{"compound": "ZnCd₃Te₄", "space_group": "#121", "method": "PET-OMAD-S (machine-learned potential)", "formation energy [eV/atom]": -0.38}
{"compound": "La₂InSi", "space_group": "#123", "method": "r2SCAN+D3(BJ)", "formation energy [eV/atom]": -0.64}
{"compound": "Ti₄C₂GeAl", "space_group": "#187", "method": "SCAN", "remark": "doubtful: it includes the strain energy of another functional's geometry", "formation energy [eV/atom]": -0.89}
{"compound": "ZrTiC₂", "space_group": "#164", "method": "HSE06 hybrid DFT", "formation energy [eV/atom]": -0.83}